Within MACE-MPA-0 (machine-learned potential), HfZr2NbN4 (P-6m2) is found to have a bulk modulus B of 287 GPa.
Within vdW-DF-cx, Sc at the La position (Sc_{La}) (site 2 of 2) in cubic lanthanum(III) oxide (1 of 16 replaced) is found to have a substitution energy E_sub of 0.23 eV.